Computed values

| Compound | Case | Functional | Remark | net Ni growth per cycle at 200 °C [atoms/nm²] |
|---|---|---|---|---|
| thermal ALD of Ni on Ni(111) using NiCp(NO) followed by O2 | doses: 10 Pa for 2 s then 100 Pa for 10 s, with 5 s purges | a mean-field microkinetic model on optB88-vdW//rev-vdW-DF2 (worse than guessing on published processes) | this model missed its lab check; the growth of metal is probably false, as such processes give oxides; the model has no sink for the precursor's carbon, so any that stays limits growth; saturation is unsure, as dense layers rebuild the surface; no growth of Ni, with solid C favoured; that may be false, as this functional puts deposition too far uphill | 0.014 |